RbCoC4O4 in No. 15 was studied in r²SCAN + SOC, where its valence spin splitting equals 0.00 meV, its valence spin splitting coefficient α equals 0.00 eV Å, its conduction spin splitting equals 0.00 meV and its conduction spin splitting coefficient α equals 0.00 eV Å.

beta-B6O was studied in r²SCAN + SOC, where its valence spin splitting equals 0.00 meV, its valence spin splitting coefficient α equals 0.00 eV Å, its conduction spin splitting equals 0.00 meV and its conduction spin splitting coefficient α equals 0.00 eV Å.

Within r²SCAN + SOC, Zn2Te2O7 in No. 1 is found to have a valence spin splitting of 2 meV and a conduction spin splitting of 4 meV.

Within r²SCAN + SOC, Rb3K(TeO3)2 in No. 164 is found to have a valence spin splitting of 0.00 meV, a valence spin splitting coefficient α of 0.00 eV Å, a conduction spin splitting of 0.00 meV and a conduction spin splitting coefficient α of 0.00 eV Å.

KNaGa2I4 in P2/m was studied in r²SCAN + SOC, where its valence spin splitting equals 0.00 meV, its valence spin splitting coefficient α equals 0.00 eV Å, its conduction spin splitting equals 0.00 meV and its conduction spin splitting coefficient α equals 0.00 eV Å.

Within r²SCAN + SOC, FrAuS in No. 63 is found to have a valence spin splitting of 0.00 meV, a valence spin splitting coefficient α of 0.00 eV Å, a conduction spin splitting of 0.00 meV and a conduction spin splitting coefficient α of 0.00 eV Å.

LaSAt in No. 166 was studied in r²SCAN + SOC, where its valence spin splitting equals 0.00 meV, its valence spin splitting coefficient α equals 0.00 eV Å, its conduction spin splitting equals 0.00 meV and its conduction spin splitting coefficient α equals 0.00 eV Å.

HfMo2O8 in No. 164 was studied in r²SCAN + SOC, where its valence spin splitting equals 0.00 meV, its valence spin splitting coefficient α equals 0.00 eV Å, its conduction spin splitting equals 0.00 meV and its conduction spin splitting coefficient α equals 0.00 eV Å.

Within r²SCAN + SOC, K3LuSb2O6 in No. 164 is found to have a valence spin splitting of 0.00 meV, a valence spin splitting coefficient α of 0.00 eV Å, a conduction spin splitting of 0.00 meV and a conduction spin splitting coefficient α of 0.00 eV Å.

Within r²SCAN + SOC, PtO2 in No. 64 is found to have a valence spin splitting of 0.00 meV, a valence spin splitting coefficient α of 0.00 eV Å, a conduction spin splitting of 0.00 meV and a conduction spin splitting coefficient α of 0.00 eV Å.

Ba3Ca(CN2)N2 in No. 62 was studied in r²SCAN + SOC, where its valence spin splitting equals 0.00 meV, its valence spin splitting coefficient α equals 0.00 eV Å, its conduction spin splitting equals 0.00 meV and its conduction spin splitting coefficient α equals 0.00 eV Å.

C7H8FNO2S in P21/c was studied in r²SCAN + SOC, where its valence spin splitting equals 0.00 meV, its valence spin splitting coefficient α equals 0.00 eV Å, its conduction spin splitting equals 0.00 meV and its conduction spin splitting coefficient α equals 0.00 eV Å.